Within r²SCAN, an O atom (bonded to 1 In, 1 Ga and 2 Zn; 3.71 Å from the defect) at an O vacancy holding one H (charge +1; as H on metal; the missing O was bonded to 1 Ga and 2 Zn; nearest metals Ga at 1.7 Å, Zn at 1.8 Å, Zn at 2.4 Å, Zn at 3.3 Å and Zn at 3.4 Å) in low-density a-InGaZnO4 (ρ = 5.53 g/cm³) (remark: such values missed their lab check; a learned potential made the glass) is found to have a nuclear quadrupole coupling constant C_Q of ¹⁷O of -2.56 MHz and a η (EFG) of 0.80. An O atom (bonded to 3 In and 1 Zn; 3.55 Å from the defect) at an O vacancy (charge +2; the missing O was bonded to 2 In and 2 Ga; nearest metals Ga at 2.2 Å, In at 2.3 Å, In at 2.5 Å, Ga at 2.8 Å and Zn at 3.3 Å) in a-InGaZnO (In:Ga:Zn = 4:1:1) was studied in LAK on r2SCAN geometries (remark: such values missed their lab check; a learned potential made the glass; includes a lasting rearrangement of the glass), where its nuclear quadrupole coupling constant C_Q of ¹⁷O equals 2.92 MHz. An O atom (bonded to 2 In and 1 Zn; to 3 In and 1 Zn without the defect; 2.57 Å from the defect) at an O vacancy holding one H (charge -1; as H on metal; the missing O was bonded to 2 In and 1 Ga; nearest metals Ga at 1.9 Å, In at 2.2 Å, In at 2.5 Å, In at 3.5 Å and In at 3.7 Å) in a-InGaZnO (In:Ga:Zn = 3:1:1) was studied in r²SCAN (remark: such values missed their lab check; a learned potential made the glass; it may ionize in a larger cell; metals trap two of the electrons, and in HSE06 such forms are almost never as stable as charge +1), where its nuclear quadrupole coupling constant C_Q of ¹⁷O equals 2.55 MHz and its η (EFG) equals 0.29. Within LAK on r2SCAN geometries, an O atom (bonded to 1 In and 2 Ga at 1.90 to 2.20 Å) in a-InGaZnO (In:Ga:Zn = 1:4:1) (defect-free quenched configuration #1) (remark: such values missed their lab check; a learned potential made the glass) is found to have a nuclear quadrupole coupling constant C_Q of ¹⁷O of 5.32 MHz. An O atom (bonded to 2 In and 1 Zn; 3.63 Å from the defect) at an O vacancy holding one H (charge -1; as H on metal; the missing O was bonded to 2 In and 1 Zn; nearest metals In at 1.9 Å, Zn at 2.1 Å, In at 2.2 Å, In at 3.2 Å and Zn at 3.6 Å) in indium zinc oxide (amorphous, 1 In per 1 Zn) was studied in LAK on r2SCAN geometries (remark: such values missed their lab check; a learned potential made the glass; the structure isn't a minimum in HSE06; it may ionize in a larger cell; metals trap two of the electrons, and in HSE06 such forms are almost never as stable as charge +1), where its nuclear quadrupole coupling constant C_Q of ¹⁷O equals -3.66 MHz. An O atom (bonded to 3 In and 1 Zn; 3.91 Å from the defect) at interstitial H (charge +1; as a hydroxyl; nearest metals In at 2.5 Å, Ga at 2.7 Å, In at 2.7 Å, In at 2.9 Å and Ga at 2.9 Å) in a-InGaZnO (In:Ga:Zn = 2:1:2) was studied in r²SCAN (remark: such values missed their lab check; a learned potential made the glass), where its nuclear quadrupole coupling constant C_Q of ¹⁷O equals 3.61 MHz and its η (EFG) equals 0.57. An O atom (neighbours Ga at 1.85 Å (which has 4 O), Ga at 1.86 Å (4 O), Zn at 2.22 Å (4 O), Zn at 2.24 Å (4 O); 2.52 Å from the defect) at an O vacancy holding one H (charge +1; as H on metal; the missing O was bonded to 1 Ga and 3 Zn; nearest metals Ga at 1.7 Å, Zn at 2.1 Å, Zn at 2.1 Å, Zn at 2.3 Å and Ga at 3.0 Å) in amorphous In-Ga-Zn oxide (In:Ga:Zn = 1:3:2) was studied in LAK on r2SCAN geometries (remark: such values missed their lab check; a learned potential made the glass), where its nuclear quadrupole coupling constant C_Q of ¹⁷O equals 3.45 MHz and its η (EFG) equals 0.71. An O atom (bonded to 1 In and 2 Ga at 1.88 to 2.17 Å) in a-InGaZnO (In:Ga:Zn = 3:2:1) (defect-free quenched configuration #1) was studied in r²SCAN (remark: such values missed their lab check; a learned potential made the glass), where its nuclear quadrupole coupling constant C_Q of ¹⁷O equals 3.81 MHz and its η (EFG) equals 0.31. An O atom (bonded to 1 In and 3 Ga; 3.96 Å from the defect) at interstitial H (charge -1; as H on metal; nearest metals In at 1.9 Å, In at 1.9 Å, Ga at 2.5 Å, Ga at 2.6 Å and In at 3.2 Å) in indium gallium oxide (amorphous, 2 In per 1 Ga) was studied in HSE06 on r2SCAN geometries (remark: such values missed their lab check; a learned potential made the glass; usually not the lowest form at this charge; includes a lasting rearrangement of the glass), where its nuclear quadrupole coupling constant C_Q of ¹⁷O equals 1.49 MHz. Within LAK on r2SCAN geometries, an O atom (bonded to 1 In, 1 Ga and 2 Zn; 3.09 Å from the defect) at an O vacancy (charge +2; the missing O was bonded to 2 In and 2 Zn; nearest metals In at 2.4 Å, Zn at 2.5 Å, Zn at 2.5 Å, In at 2.7 Å and Zn at 3.0 Å) in amorphous In-Ga-Zn oxide (In:Ga:Zn = 5:1:3) (remark: such values missed their lab check; a learned potential made the glass) is found to have a nuclear quadrupole coupling constant C_Q of ¹⁷O of 2.48 MHz. Within LAK on r2SCAN geometries, an O atom (bonded to 1 In and 2 Zn; 3.58 Å from the defect) at an O vacancy (charge 0; the missing O was bonded to 3 In and 1 Zn; nearest metals In at 1.9 Å, In at 2.2 Å, Zn at 2.3 Å, In at 2.3 Å and Zn at 3.2 Å) in a-InGaZnO (In:Ga:Zn = 4:2:3) (remark: such values missed their lab check; a learned potential made the glass; it may ionize in a larger cell) is found to have a nuclear quadrupole coupling constant C_Q of ¹⁷O of 3.77 MHz. An O atom (bonded to 4 In; 3.52 Å from the defect) at an O vacancy holding two H (charge +2; as one H on metal and a hydroxyl; the missing O was bonded to 2 In and 2 Zn; nearest metals Zn at 1.8 Å, In at 2.1 Å, In at 2.4 Å, Zn at 3.0 Å and Ga at 3.4 Å) in a-InGaZnO (In:Ga:Zn = 1:1:2) was studied in r²SCAN (remark: such values missed their lab check; a learned potential made the glass), where its nuclear quadrupole coupling constant C_Q of ¹⁷O equals -1.90 MHz and its η (EFG) equals 0.69. Within LAK on r2SCAN geometries, an O atom (bonded to 2 In and 1 Ga; 3.86 Å from the defect) at an O vacancy holding one H (charge -1; as H on metal; the missing O was bonded to 1 In, 1 Ga and 1 Zn; nearest metals Ga at 1.8 Å, Zn at 2.1 Å, In at 2.7 Å, In at 3.0 Å and Zn at 3.0 Å) in a-InGaZnO (In:Ga:Zn = 5:1:6) (remark: such values missed their lab check; a learned potential made the glass; it may ionize in a larger cell; metals trap two of the electrons, and in HSE06 such forms are almost never as stable as charge +1; includes a lasting rearrangement of the glass) is found to have a nuclear quadrupole coupling constant C_Q of ¹⁷O of 4.39 MHz. Within LAK on r2SCAN geometries, an O atom (bonded to 1 In, 1 Ga and 2 Zn at 1.84 to 2.38 Å) in a-InGaZnO (In:Ga:Zn = 2:1:1) (defect-free quenched configuration #4) (remark: such values missed their lab check; a learned potential made the glass) is found to have a nuclear quadrupole coupling constant C_Q of ¹⁷O of 2.09 MHz. Within r²SCAN, an O atom (bonded to 3 In; 3.28 Å from the defect) at an O vacancy (charge +2; the missing O was bonded to 3 In; nearest metals In at 2.4 Å, In at 2.6 Å, In at 2.8 Å, In at 3.8 Å and In at 3.9 Å) in amorphous In2O3 (remark: such values missed their lab check; a learned potential made the glass) is found to have a nuclear quadrupole coupling constant C_Q of ¹⁷O of 2.51 MHz and a η (EFG) of 0.63. An O atom (bonded to 2 Ga and 2 Zn; 2.78 Å from the defect) at an O vacancy holding two H (charge +2; as one H on metal and a hydroxyl; the missing O was bonded to 2 Ga and 1 Zn; nearest metals Ga at 1.8 Å, Ga at 1.9 Å, Zn at 2.3 Å, Zn at 2.7 Å and Zn at 3.6 Å) in gallium zinc oxide (amorphous, 1 Ga per 2 Zn) was studied in r²SCAN (remark: such values missed their lab check; a learned potential made the glass), where its nuclear quadrupole coupling constant C_Q of ¹⁷O equals -3.52 MHz and its η (EFG) equals 0.40.